Simulation summary

Task: estimate the DFT-HSE06 result for the (110) surface of MnRh2Ga (Fm-3m) (6.3 Å film).
Answer: magnetic moment 1.27 μB per atom

Task: estimate the GW (G0W0@PBE) result for thortveitite (Sc2Si2O7) (C2/m).
Answer: calculated band gap 7.32 eV

Task: estimate the DFT-PBEsol result for Sc3Pd2PtSn3 (P-6, no. 174).
Answer: density of states within about 0.4 eV of the Fermi level 0.401 states/eV per atom

Task: estimate the r²SCAN+D4 result for the (100) surface of AgAlS2 (Pna21) (6.6 Å film).
Answer: surface energy 0.42 J/m²